Computed values

| Compound | Space group | Case | Theory | Atomic volume [Å^3/atom] |
|---|---|---|---|---|
| tetragonal YGe2 | No. 141 | ISPIN = 1 | r²SCAN | 21.6 |
| CuBS2 | C222 | - | r²SCANh | 14.1 |
| U2Pt2Sn | P42/mnm | no spin | r²SCAN | 20.7 |
| hexagonal CoRuP | No. 189 | - | r²SCAN | 11.6 |
| tetragonal Co2AuBe2 | No. 139 | - | r²SCAN | 10.9 |
| triclinic Tl2Bi5O12 | No. 2 | - | r²SCAN | 15.0 |
| rhombohedral AgCuTiCl6 | No. 146 | - | HSE | 27.2 |
| trigonal Lu3SbF12 | No. 156 | - | r²SCAN | 14.2 |